[r2SCAN] rock-salt ZrN(100) slab (Fm-3m): work function = 2.10 eV [expt.: ZrN (Fm-3m): work function 3.9 eV]
[r2SCAN] IrIn2 (Fddd): energy of formation = -0.25 eV per atom
[HSE06] SrPb(OH)4 (P2): computed band gap = 4.01 eV
[r2SCAN] Mg3Rh8In4Sn3 (P4/mmm), no spin: density = 9.24 g/cm³, cohesive energy = 4.36 eV/atom, states at Fermi level = 0.268 per eV per atom
[r2SCAN+rVV10] Cu3VO4 (I-42m): energy of formation = -1.36 eV per atom
[r2SCAN] Mg2Rh2Al (Immm): net moment = 0.00 μB per atom
[r2SCAN] Na3ZnB5O10 (P21/c): binding energy of the loosest Na atom = 4.98 eV, voltage for the loosest Na atom = 4.98 V, volume that the loosest Na atom takes up = -5.2 Å³, change of the cell's net moment with one Na atom removed = 1 μB, voltage at which the first Na leaves = 4.98 V
[r2SCAN+U] Sr2MnFeO6 (P4/mmm) (remark: the magnetic order is undecided): largest atomic moment = 3.47 μB, magnetisation = 0.00 T, size of the spin polarisation at Fermi level = 0.0 %, lead of parallel spins over the best other order = 0.0 meV per magnetic atom
[GW (G₀W₀@r2SCAN)] parascandolaite (KMgF3): computed band gap = 12.53 eV
[r2SCAN] Ag2CdBr4 (Imma): energy of formation = -0.70 eV per atom
[r2SCAN+rVV10] TlF(110) slab (P4/nmm): surface energy = 0.28 J/m²
[RPBE] NdRhGe3(100) slab (I4mm): adsorption energy of C by RPBE = 3.17 eV, adsorption energy of CH3 by RPBE = 0.92 eV, adsorption energy of C less that of CH3 by RPBE = 2.25 eV
[r2SCAN] GdIrSn (P-62m): net moment = 2.43 μB per atom
[PBE] Li4La3Ge4 (Immm): density = 5.14 g/cm³, energy above competing phases = -7 meV/atom, cohesive energy = 3.78 eV/atom, states at Fermi level = 0.30 per eV per atom
[r2SCAN+rVV10] La2GeI2 (R-3m): computed band gap = 0.59 eV
[the DFT code (rVV10)] Zn ZIF with Cl at position 2 and H at 4 and 5: refractive index = 1.352, static permittivity = 2.08, density = 1.06 g/cm³
[PBE] LaCe(101) slab (P4/nmm): work function = 3.05 eV
[r2SCAN] ZrAu5Al2 (P4/mmm) (remark: the magnetic order is undecided): net moment = 0.05 μB per atom
[r2SCAN] M'-type DyTaO4: energy of formation = -3.59 eV per atom
[r2SCAN] B19 WIr(001) slab (Pmma): work function = 5.11 eV
[HSE06] WS2Cl2 (C2/m): computed least direct gap = 1.90 eV
[r2SCAN+rVV10] PtBe5(100) slab (F-43m): surface energy = 2.71 J/m²
[r2SCAN+rVV10] chalcopyrite LiInTe2 (I-42d): density = 4.79 g/cm³, energy above competing phases = -31 meV/atom, cohesive energy = 3.07 eV/atom [expt.: density 4.87 g/cm³ (tetragonal)]
[r2SCAN+rVV10] RbSiN2H (Cmce): energy of formation = -0.80 eV per atom
[r2SCAN+rVV10] CuAuO3 (Cc), (130) surface (remark: may be polar): surface energy = 1.22 J/m²
[r2SCAN] BaCuN (P42/mmc): energy of formation = -0.39 eV per atom
[r2SCAN] WMo7N12 (P1), (0001) surface: surface energy = 2.35 J/m²
[r2SCAN] SrLaH5 (P4/mmm): volume = 13.0 Å³ per atom
[r2SCAN] BaBe3O4 (P-62c): energy of formation = -2.94 eV per atom
[r2SCAN] AcPt2Sn2(401) slab (C2/m): surface energy = 0.91 J/m²
[r2SCAN+rVV10] La2C2Te (C2/c): surface energy of the lowest termination of the easiest face = 0.65 J/m², work function of the lowest termination of the easiest face = 2.79 eV
[r2SCAN] HfSn2 (P6222): density = 10.34 g/cm³, energy above competing phases = -2 meV/atom, cohesive energy = 4.56 eV/atom, states at Fermi level = 0.38 per eV per atom